Simulation summary

formula & space group & system & functional & remark & result \\
\hline
amorphous InZnO_x (In/Zn = 1/5) & - & O atom (bonded to 1 In and 3 Zn; 3.03 Å from the defect) at interstitial H (charge -1; as a hydroxyl; nearest metals In at 2.3 Å, Zn at 2.4 Å, Zn at 2.5 Å, Zn at 2.5 Å and Zn at 2.6 Å) & r²SCAN & such values missed their lab check; a learned potential made the glass; metals trap two of the electrons, and in HSE06 such forms are almost never as stable as charge +1 & ¹⁷O quadrupole coupling constant (C_Q) -1.45 MHz; η$_{Q}$ 0.70 \\
reaction Co(iPr-dad)2(g) + 2 SiH4(g) → CoSi2(s) + 4 CH3CHCH2(g) + 4 HCN(g) + 6 H2(g) & - & iPr-dad: 1,4-diisopropyl-1,4-diazabutadiene & optB88-vdW//rev-vdW-DF2 & this method missed its lab check, putting depositions too far uphill & electronic energy change of the reaction, ΔE 6.49 eV; Δ$_{r}$G at 200 °C, p$_{i}$ = 1 bar for every gas -2.67 eV; Δ$_{r}$G at 300 °C, p$_{i}$ = 1 bar for every gas -4.33 eV; Δ$_{r}$G at 400 °C, p$_{i}$ = 1 bar for every gas -5.99 eV \\
O-vacancy defect in an a-In-Zn-O film composition of In:Zn = 5:1 (atomic) & - & mean of the values at the individual sites & HSE & a learned potential made the glass; not checked against measurements; the RPA puts such levels lower in energy; leaves out sites that trap nothing, so probably too deep for the whole film; some of its traps are shallow in r2SCAN, and may ionise in a larger cell & (2+/0) thermodynamic transition level below the conduction band edge -0.55 eV; trap depth below E$_{C}$ of the (+2/0) level, after any downhill migration hop in each charge state -0.83 eV; (+2/0) level depth below E$_{C}$, both charge states fixed at one site -0.33 eV \\
amorphous form of InGaZnO$_{4}$ & - & Ga atom (bonded to 4 O; to 5 O without the defect; 2.49 Å from the defect) at an O vacancy holding two H (charge +2; as one H on metal and a hydroxyl; the missing O was bonded to 2 Ga and 1 Zn; nearest metals Ga at 2.0 Å, Zn at 2.1 Å, Ga at 2.5 Å, Ga at 3.1 Å and In at 3.4 Å) & r²SCAN & such values missed their lab check; a learned potential made the glass & NQCC C_Q for Ga-71 15.5 MHz; η$_{Q}$ 0.49 \\
180° polarization domain wall on (10-10) in wurtzite-structure ZnS & - & zigzag IDB*, +2% biaxial strain in the c-plane & r2SCAN+rVV10 & - & mean Zn bond length in the bulk-like region of a domain 2.348 angstrom; average zinc bond length at the domain wall 2.347 angstrom; average Zn bond length at the saddle point of domain-wall motion 2.332 angstrom \\
gas-phase dissociative ionization e⁻ + ZnEt(OH) → ZnEt + OH⁺ + 2 e⁻ & - & - & B2GP-PLYP-D3(BJ)//ωB97X-D3(BJ) & not checked against measurements & 0 K thermochemical limit for the reaction 17.23 eV \\
reaction MoO2(acac)2(g) + 6 SiH(CH3)3(g) → Mo(s) + 6 Si(CH3)3(OH)(g) + 5/2 CHCCCH(g) + 9/2 H2(g) & - & acac: acetylacetonate & ωB97M(2) with measured sublimation enthalpies & the same calculation in ωB97M-V missed its lab check & reaction enthalpy at 298 K 4.80 eV \\
OH-terminated monoclinic HfO$_{2}$(001) (7.6 bridging OH nm⁻²) & - & band of the O-H stretch of OH bonded to two Hf (one mode per cell) at the reacting site after the step O-H* + HfCl4 → O-HfCl3* + HCl, cell area 1.1 nm² & rev-vdW-DF2 & the product may have lower forms & average interatomic distance in the bonds that stretch 0.971 angstrom \\
gas-phase reaction ZnCl(OSiH3) → ZnCl + OSiH3 & - & - & ωB97M(2)//PBE0-D3(BJ) & not checked against measurements & reaction enthalpy for bond cleavage at 298 K 432.5 kJ/mol \\
gaseous GaMe2(OAc) & - & name: (acetato)dimethylgallium & B2GP-PLYP-D3(BJ)//ωB97X-D3(BJ) & not checked against measurements & vertical ionization energy 9.89 eV; IE_ad 8.92 eV \\
shorted FeCAP made of (001)-oriented Pca21 Hf$_{0.5}$Zr$_{0.5}$O$_{2}$ and W(110) electrodes & - & 8 cation planes thick, ordered alloy, bcc W strained to fit the film, single domain, polarization counted from cubic fluorite, with Si in place of all the outermost cations at its top interface, polarized toward the top interface & PBEsol with a finer k-mesh on r2SCAN+rVV10 geometries & the same calculation in HSE06 missed its lab check & electron Schottky barrier height with polarization pointing away from the interface 1.31 eV; E$_{C}$ − E$_{F}$ at the interface that the polarisation points towards 1.04 eV; hole injection barrier at the electrode from which the polarization points away 2.74 eV; p-type SBH (polarization into the interface) 3.01 eV \\
silanol-terminated SiO$_{2}$ (α-cristobalite, (101) face) with 4.9 single ≡Si–OH sites per nm² & - & C atom (in a molecule with no bond to the surface; bonded to O and 2 C; one of 2 alike) of intact adsorbed acetylacetone (enol), coverage = 0.61/nm2 & r2SCAN+rVV10 & - & d_C-O 1.27 angstrom; minimum bond distance r$_{min}$(C–C) 1.42 angstrom; longest C-C bond distance 1.49 angstrom; z coordinate relative to the highest non-hydrogen atom of the slab without adsorbate 1.5 angstrom \\
native oxide of tungsten, modeled as amorphous WO$_{3}$ with 4.1 OH per nm² & - & reaction O-H* + MoO2Cl2 → O-MoO2Cl* + HCl at a full inhibitor layer of ethanol (bound by EtOH + OH* → C2H5O* + H2O; 3.4 per nm²), less one molecule per cell,, 1.46 nm² supercell & optB88-vdW//r2SCAN+rVV10 & not checked against measurements; from a constrained structure, not a true saddle; one patch of a glass that a learned potential made & transition-state energy relative to the separated reactants -0.11 eV; surface reaction barrier starting from the adsorbed state 0.66 eV; E$_{TS}$(inhibited) − E$_{TS}$(uninhibited), each at its best site 0.16 eV \\
vapor-phase conversion of RhCl(PF3)2 and AlI3 into RhI(PF3)2 and AlClI2 by exchange of ligands & - & - & ωB97X-D3(BJ) & - & Rh–Cl interatomic distance for the bond that reacts in the first reactant 2.26 angstrom; BO_Mayer(Rh–Cl) of the reacting bond in reactant 1 0.86; Hirshfeld atomic charge on rhodium in reactant 1 0.13 e; Al–I bond length (reacting bond, second reactant) 2.43 angstrom; Mayer bond order in reactant 2 of the Al–I bond involved in the reaction 1.29; Hirshfeld partial charge on the Al atom of the second reactant 0.35 e \\
bare α-Al2O3(0001) & - & - & r2SCAN+rVV10 & a thin slab's edges, which may be those of its other face & valence band maximum relative to the vacuum level -6.64 eV; conduction band minimum relative to the vacuum level -1.28 eV \\
bare (111)-oriented aluminum surface & - & C atom (in C2H6N; bonded to 3 H and N; one of 2 alike) of the adsorbed product of the step SiMe3(NMe2) → SiMe3* + NMe2*, coverage = 0.91/nm2 & PBEsol ΔSCF on r2SCAN+rVV10 geometries & not checked against measurements; the product may have lower forms & shift in carbon 1s binding energy, after adding the work function of the surface without adsorbate, from that of C bonded to 3 H and one N in N,N-dimethyltrimethylsilylamine vapour -1.74 eV \\
CH$_{3}$CH$_{2}$CH$_{3}$ on Ru(0001) & - & - & rev-vdW-DF2 & - & change in zero-point energy upon adsorption -0.03 eV; net adsorbate charge (Bader partitioning of the electron density) -0.01 e; change in work function due to adsorption of one adsorbate per 1.02 nm² -0.51 eV; top harmonic vibrational frequency of the adsorbed species 2997 cm-1 \\
β-Si3N4(0001) with 6.0 Cl and 6.0 NH per nm² & - & recoil ejection of NH from the surface, kick along the outward normal to the group NH as a whole, which has 2 N-Si bonds to the surface and whose N lies 1.88 Å below the highest atom, 1.50 nm² cell at 0 K, one trajectory after a recoil of 11.86 eV & r2SCAN molecular dynamics & - & normal component of the NH kinetic energy after 4.51 fs 9.52 eV; normal component of the NH kinetic energy after 9.86 fs 5.26 eV; normal component of the NH kinetic energy after 17.16 fs 2.44 eV; normal component of the NH kinetic energy after 27.68 fs 1.13 eV; normal component of the NH kinetic energy after 42.75 fs 0.48 eV; normal component of the NH kinetic energy after 85.84 fs 0.02 eV \\
amorphous HfSiO$_{4}$ network & - & one H2 molecule, most stable site in a single supercell, center 2.63 Å from the nearest unperturbed host atom, shortest guest–host distance d(H–O) = 2.26 Å & PBE0-D3(BJ) on r2SCAN+rVV10 geometries & not checked against measurements; a learned potential made the glass & insertion energy (from the gas phase, negative when bound) -0.19 eV \\
acetylacetone (enol) adsorbed on bare α-MoO3(010) & - & coverage 0.77 per nm², intact & HSE06-D3//r2SCAN+rVV10 & - & energy of adsorption, negative when adsorption is favorable -0.40 eV \\
loss of Cl⁺ from gas-phase Se(SiH$_{3}$)Cl⁺ leaving neutral Se(SiH$_{3}$) & - & - & ωB97M-V//ωB97X-D3(BJ) & not checked against measurements & dissociation energy at 0 K 6.59 eV \\
hexagonal La2O3 & P-3m1 & vacancy of O next to a vacancy of O, charge +1, spin 1/2, on the O site with 6 La at a mean 2.73 Å and the O site with 4 La at a mean 2.39 Å, about Cs symmetry, nucleus: La with 6 O at 2.32 to 2.76 Å, 6.82 Å from the atom with the most spin, mean of 2 alike & r2SCAN on HSE06 geometries & hardly checked against measurements for such a metal; the orbital term is left out, and may be large; the isotropic part lacks core polarization & isotropic hyperfine constant a$_{iso}$ of ¹³⁹La 158 MHz; anisotropic HF constant b of ¹³⁹La (defined by A∥ = a + 2b) 19.5 MHz \\
3L MoSe$_{2}$/WSe$_{2}$/WSe$_{2}$ (bottom → top, AbA BaB AbA) & - & site order bottom to top, uppercase = anion, coherently strained layers & HSE06 on r2SCAN+rVV10 geometries & not checked against measurements & wavefunction weight on layer 2 from the bottom at the conduction band edge E$_{c}$ 0.00 %; wavefunction weight on layer 3 from the bottom at the conduction band edge E$_{c}$ 0.00 % \\
the reaction AlHCl2* → AlHCl* + Cl* on Ir(111) & - & - & r2SCAN+rVV10//rev-vdW-DF2 & this method puts whole depositions too far uphill; a bond is so stretched that an adsorbate may be little more than its pieces & ΔE$_{rxn}$ (species adsorbed separately) 0.01 eV \\
reaction Al(CH3CH(CH2)CH3)2(acac)* → Al(CH3CH(CH2)CH3)2* + acac* on Al-terminated θ-CuAl2(001) & - & acac: acetylacetonate & harmonic transition-state theory on optB88-vdW//rev-vdW-DF2 & the same calculation in rev-vdW-DF2 missed its lab check on barriers; the surface itself rearranges; DFT didn't follow the whole path & log10 of the site-normalized backward rate constant in s⁻¹ at unit coverages, 300 °C 1.5 \\
reaction (Cp)* → CHCHCHCHCH* on Ni/Si-terminated NiSi(010) (axes b < a < c) & - & - & harmonic transition-state theory on optB88-vdW//rev-vdW-DF2 & the same calculation in rev-vdW-DF2 missed its lab check on barriers; the surface itself rearranges; the barrier may be too low, as DFT didn't follow the whole path & log10 of the reverse rate coefficient in s⁻¹ at 300 °C 4.5 \\
amorphous indium gallium zinc oxide with an atomic ratio of In:Ga:Zn = 1:4:1 & - & Ga atom (bonded to 5 O; to 4 O without the defect; 3.70 Å from the defect) at an O vacancy (charge +2; the missing O was bonded to 1 In and 2 Ga; nearest metals Ga at 1.7 Å, Ga at 2.1 Å, In at 2.8 Å, Zn at 3.0 Å and Ga at 3.4 Å) & HSE06 on r2SCAN geometries & such values missed their lab check; a learned potential made the glass & NQCC C_Q for Ga-71 -9.1 MHz \\
an interstitial O2 molecule in amorphous Ga2O3 & - & at a site beside a void where it rests at charge 0 as a triplet O2 molecule, with O bonded to no metal, and O bonded to no metal, Fermi level at the conduction band minimum, against O2 gas & HSE06 (relaxed in HSE06) & a learned potential made the glass; not checked against measurements, and a related check on crystals missed; without dispersion; one site in one model & E^f (q = 0) 0.92 eV; E^f (q = -1) -0.55 eV; E^f (q = -2) -1.65 eV \\
the aqueous cleavage of the Si-O bond of Si(OH)2-O in the ring Si(OH)2O(Si(OH)2O)2 (a cluster model of strained SiO2) by HF2⁻ & - & 3 further explicit waters, etchant at 1 mol/L, associative path & B3LYP-D4/C-PCM & this method missed its lab check & rise in G at 25 °C evaluated between the same two points as the ωB97M-V barrier 58.0 kJ/mol \\
single Co atom on freestanding pristine monolayer 1H-MoTe$_{2}$ & - & - & r2SCAN+rVV10 & not checked against measurements & penetration barrier through the sheet from the most stable site 2.33 eV \\
an extra Al atom in amorphous Na2Si2O5 & - & charge 0, mean over cells' lowest sites & r²SCAN & this method missed its lab check; a learned potential made the glass; charge or spin leaves the guest in some cells & d$_{min}$(Al–X), X = any neighbouring atom 1.75 angstrom \\
breakdown of CNC(CH3)NC already adsorbed on rhodium (111) into CH3CNC* and CN* & - & - & harmonic transition-state theory on r2SCAN+rVV10//rev-vdW-DF2 & the same calculation in rev-vdW-DF2 missed its lab check on barriers; the slab's lower magnetic state isn't used & log10 of the forward rate constant in s⁻¹ at 200 °C -6.6; log10 of the forward rate constant in s⁻¹ at 300 °C -3.2; log10 of the forward rate constant in s⁻¹ at 400 °C -0.8; log10 of the site-normalized backward rate constant in s⁻¹ at unit coverages, 300 °C 5.3 \\